Simulation summary

Compound  Symmetry  Theory  Number of electrons in occupied 5d states per La atom  Centroid of the occupied La 5d PDOS (E_F = 0) [eV]  Number of electrons in occupied 4f states per La atom  Centroid of the occupied La 4f PDOS (E_F = 0) [eV]  Number of electrons in occupied 3d states per Cu atom  Centroid of the occupied Cu 3d PDOS (E_F = 0) [eV]
LaCu3Ga2  P63/mmc  r2SCAN  2.2  -1.99  0.1  -1.50  9.7  -3.25